r2SCAN gives orthorhombic WMo2 (100) (Fmmm, No. 69) (slab thickness = 6.3 Å) a mean nearest-neighbour distance of 2.571 Å, a film thickness t from the outermost nuclear positions of 4.447 Å and a shortest interatomic distance of 2.527 Å.